DFT results

quartz-type BAsO4 (space group P3121), F on O's site, site 6c at 0.08 0.69 0.78, in the growth that favours it most | r2SCAN with HSE06 band edges | ΔE<sub>f</sub>(q = +1) with the Fermi energy at the VBM -2.01 eV | ΔE<sub>f</sub>(q = 0) with the Fermi energy at the VBM 2.07 eV | ΔE<sub>f</sub>(q = -1) with the Fermi energy at the VBM 5.75 eV
Ba<sub>3</sub>Al(BO<sub>3</sub>)<sub>3</sub> (space group R-3, No. 148), antisite B on the Al sublattice (B<sub>Al</sub>), at (0, 0, 0) on Wyckoff site 3a, growth optimized to form this defect | r2SCAN with HSE06 band edges (remark: further charges may be stable) | E<sub>form</sub> (E<sub>F</sub> at midgap) 2.69 eV
BaSbF5 (space group Pbcm), (100) surface, ending in 2 F over Sb, from the bulk band edges | HSE06 | electron affinity χ 1.78 eV
CaZr<sub>0.75</sub>Sn<sub>0.25</sub>O<sub>3</sub> (space group Pnma, No. 62), substitutionally disordered alloy | r2SCAN | formation enthalpy -3.32 eV atom⁻¹